Computed values

r²SCAN run on Mg at an Zr site in a-Ni50Zr50, mean over sites (remark: this method missed its lab check; a learned potential made the glass; only 2 sites gave a value; sites were chosen for an easy hop of the host's atom) finished: activation energy of the vacancy hop relative to Zr's own (barrier difference less binding) = 0.07 eV
RPBE on r2SCAN geometries run on Pd at an Zr site in a-Zr41Si11N48, mean over sites (remark: not checked against measurements; a learned potential made the glass; some hops differ from the host atom's; other atoms move most in some hops; some hops don't start from their lowest state; sites were chosen for an easy hop of the host's atom) finished: activation energy of the vacancy hop relative to Zr's own (barrier difference less binding) = -1.39 eV